| Formula | Symmetry | System | Theory | Remark | Isotropic ¹¹⁹Sn hyperfine coupling constant A$_{iso}$ [MHz] | ¹¹⁹Sn dipolar hyperfine coupling T (A∥ = a$_{iso}$ + 2T) [MHz] |
|---|---|---|---|---|---|---|
| rutile SnO2 | P42/mnm | Zn on Sn's site, charge -1, spin 1/2, about Cs symmetry, nucleus: Sn with 6 O at 2.01 to 2.08 Å, 4.69 Å from the atom with the most spin | hybrid DFT (HSE06) | the isotropic part lacks core polarization | 16.0 | 0.36 |